Simulation summary

compound  system  functional  remark  result
amorphous Sc0.4O0.6  point defect Br_{O}  DFT-HSE06  this method missed its lab check; a learned potential made the glass  standard deviation over sites of the vertical level above valence band (charge 0 to +1) 0.05 eV
amorphous Si3N4  Si on N's site  DFT-HSE06  this method missed its lab check in oxides; a learned potential made the glass  standard deviation over sites of the vertical level above valence band (charge +2 to +1) 1.00 eV; standard deviation over sites of the vertical level above valence band (charge 0 to +1) 0.43 eV; standard deviation over sites of the vertical level above valence band (charge 0 to -1) 0.46 eV; standard deviation over sites of the vertical level above valence band (charge -1 to 0) 0.57 eV
amorphous HfSiO4  Sc on Hf's site  DFT-HSE06  this method missed its lab check; a learned potential made the glass  standard deviation over sites of the vertical level above valence band (charge 0 to -1) 0.38 eV
amorphous Ta0.2857O0.7143  point defect Na_{Ta}  DFT-HSE06  this method missed its lab check; a learned potential made the glass  standard deviation over sites of the vertical level above valence band (charge -3 to -4) 0.26 eV
amorphous Al0.5N0.5  point defect H_{N}  DFT-HSE06  this method missed its lab check in oxides; a learned potential made the glass; only 2 of 6 sites gave a value  standard deviation over sites of the vertical level above valence band (charge +1 to +2) 0.04 eV; standard deviation over sites of the vertical level above valence band (charge +1 to 0) 0.10 eV
amorphous Si4O5N2  H on O's site  DFT-HSE06  this method missed its lab check in oxides; a learned potential made the glass; HSE06 spreads holes too much in silica  standard deviation over sites of the vertical level above valence band (charge 0 to +1) 0.60 eV; standard deviation over sites of the vertical level above valence band (charge 0 to -1) 0.44 eV
amorphous Al0.2857Mg0.1429O0.5714  point defect Zr_{Al}  DFT-HSE06  this method missed its lab check; a learned potential made the glass  standard deviation over sites of the vertical level above valence band (charge 0 to +1) 0.91 eV
amorphous Hf0.3333O0.6667  point defect Pt_{i}  DFT-HSE06  this method missed its lab check; a learned potential made the glass  standard deviation over sites of the vertical level above valence band (charge -1 to 0) 0.56 eV